DFT results

α-cristobalite SiO2(101) with 4.9 single silanols per nm², band of the Mo-O stretch of O bonded to Mo and Si (mixed with the Si-O stretch of O bonded to Mo and Si; one mode per cell) at the reacting site before the step O-MoCl4* + H2S → O-MoCl3(SH)* + HCl (earlier: MoCl5 binds at O-H and loses Cl as HCl), 1.6 nm² cell by rev-vdW-DF2 (remark: not checked against measurements) → per-cell infrared absorption intensity for light polarized normal to the surface 400 km/mol
clean Si(100)-p(2×2) with buckled dimers, band of the rock of CH3 bonded to N (the 2nd highest in wavenumber of 3 such; one mode per cell) at the reacting site after the step SiMe3(NMe2) → SiMe3* + NMe2*, 1.2 nm² cell by rev-vdW-DF2 (remark: not checked against measurements; the product may have lower forms) → per-cell infrared absorption intensity for light polarized normal to the surface 2.4 km/mol